crystal, space group, functional, remark, magnetic moment per atom [μB per atom]
CaNi2F6, P-31m, r²SCAN+U, the magnetic order is undecided, 0.44
HfTe5, Cmcm, vdW-DF-cx, -, 0.00
MnSe4Zr2, C2/m, r2SCAN, -, 0.00
Mo2O6V, P4_2/mnm, r2SCAN, -, 0.00
Cu3KTe3, R-3, r2SCAN, -, 0.00
Sn3O4 (tritin tetroxide), P2_1/c, r²SCAN+rVV10, -, 0.00
OII-hafnium oxide, -, r2SCAN, -, 0.00
stannite CuZn2GaSe4, I-42m, r²SCAN+rVV10, -, 0.00